First-principles data

crystal & symmetry & theory & remark & result & observed \\
\hline
Ni₃P(110) [I4̄] deposited on BaZrO₃(100) [Pm3̄m] & - & r²SCAN+rVV10 & this method failed a lab check: work of separation & work of separation W_sep 1.58 J/m2 & - \\
D023 ZrAl₃ & - & r2SCAN meta-GGA & - & total magnetic moment per atom 0.00 μB/atom & - \\
SrTiO₃(110) [Pm3̄m]/SnO₂(110) [P4₂/mnm] heterointerface & - & r²SCAN+rVV10 with HSE06 band edges & - & VBM of SrTiO₃ relative to SnO₂ 0.927 eV; CBM of SrTiO₃ relative to SnO₂ 1.41 eV & the interface of SnO2 with SrTiO3: valence band offset = 0.85 eV (SrTiO3's edge is the higher) \\
V₃Ge/Ge(001) metal-semiconductor junction & - & r2SCAN meta-GGA & - & interfacial energy γ 1.04 J/m2 & - \\
MoS₂ homobilayer with 3R stacking & - & r²SCAN+rVV10 & this method failed a lab check: work of separation & ideal work of separation 0.342 J/m2 & - \\
LaSn₃(110) [Pm3̄m]/LiF(100) [Fm3̄m] contact & - & r²SCAN+rVV10 with HSE06 band edges & this method failed a lab check: a barrier's change between two metals on one substrate & electron Schottky barrier 4.61 eV; hole Schottky barrier 7.24 eV & - \\
(111)-oriented Ti₃TaO surface & Pm3̄m, no. 221 & r2SCAN meta-GGA & - & surface formation energy 2.44 J/m2 & - \\
Si0.53125Ge0.46875/Si0.6875Ge0.3125 on Si0.75Ge0.25(001) & - & HSE06 + spin-orbit coupling & - & CBM of Si₀.₆₈₇₅Ge₀.₃₁₂₅ relative to Si₀.₅₃₁₂₅Ge₀.₄₆₈₇₅ -0.0699 eV; VBM of Si₀.₅₃₁₂₅Ge₀.₄₆₈₇₅ relative to Si₀.₆₈₇₅Ge₀.₃₁₂₅ 0.159 eV; calculated bandgap of Si₀.₅₃₁₂₅Ge₀.₄₆₈₇₅ 0.920 eV; calculated bandgap of Si₀.₆₈₇₅Ge₀.₃₁₂₅ 1.01 eV & - \\
LiBr(100) [Fm3̄m] deposited on La₂GeI₂(0001) [R3̄m] & - & r²SCAN+rVV10 & - & work of separation W_sep 0.202 J/m2; shortest film–substrate distance 3.51 Å; interfacial dipole energy 0.290 eV & - \\
MoN/CdSe(0001̄) metal-semiconductor junction & - & r²SCAN with HSE06 band edges & this method failed a lab check: a barrier's change between two contacts on one III–V crystal; this method failed a lab check: a barrier's change between two nitrides or other such compounds on Si or Ge & electron Schottky barrier -0.412 eV; hole Schottky barrier 1.83 eV & - \\
CuAlS₂(110) [I4̄2d] deposited on LaAlO₃(110) [Pm3̄m] & - & r²SCAN+rVV10 & - & work of separation W_sep 1.55 J/m2; shortest film–substrate distance 1.77 Å; interfacial dipole energy 1.81 eV & - \\
ZnSe–AlAsP (P content 50%) heterointerface on a (110) GaAs₀.₆P₀.₄ substrate & - & HSE06 + spin-orbit coupling & - & VBM of ZnSe relative to AlAs₀.₅P₀.₅ -0.198 eV; calculated bandgap of ZnSe 2.33 eV; calculated bandgap of AlAs₀.₅P₀.₅ 2.06 eV & - \\
ScF₃(110) [Pm3̄m] deposited on BaSnF₆(011̄2) [R3̄] & - & r²SCAN+rVV10 & - & work of separation W_sep 0.944 J/m2; shortest film–substrate distance 2.09 Å; interfacial dipole energy 1.64 eV & - \\
Ta(110) in contact with LiTaO₃(101̄0) & - & r²SCAN+rVV10 & this method failed a lab check: a work of adhesion's change between two substrates & work of separation W_sep 2.23 J/m2; work of adhesion Wad (at most 2γ_metal) 2.23 J/m2; Young's contact angle 103 ° & - \\
Ti₃InN(100) [Pm3̄m] deposited on BaZrO₃(100) [Pm3̄m] & - & r²SCAN+rVV10 & this method failed a lab check: work of separation & work of separation W_sep 3.19 J/m2 & - \\
β-Al0.5Ga1.5O3/β-Al1.25In0.25Ga0.5O3 on β-Al0.5Ga1.5O3(−201) & - & a dielectric-dependent hybrid + spin-orbit coupling & this method failed a lab check: barrier for holes & VBM of β-Al₀.₅Ga₁.₅O₃ relative to β-Al₁.₂₅In₀.₂₅Ga₀.₅O₃ 0.0495 eV & - \\